Calculated properties

Q: What does r²SCAN+rVV10 give for C8H10N4O2 [P21/c]?
A: The N 2p PDOS per atom integrated over occupied states is 3.7 and the VBM-referenced center of mass of the occupied N 2p partial DOS is -5.01 eV.

Q: What does r²SCAN+rVV10 give for Li$_{2}$SnCl$_{6}$ [P$\bar{3}$1m, trigonal]?
A: The mean atomic volume is 22.4 Å³ per atom.

Task: estimate the DFT (r2SCAN) result for SrBeHf$_{2}$N$_{4}$ [Cmcm, orthorhombic].
Answer: mean atomic volume 12.0 Å³ per atom

Q: What does r²SCAN+U give for RbFeP2O7 [P21/c]?
A: The average Bader volume of Rb is 25.6 Å³, the average Bader volume of Fe is 7.5 Å³, the average Bader volume of P is 2.8 Å³ and the average Bader volume of O is 15.7 Å³.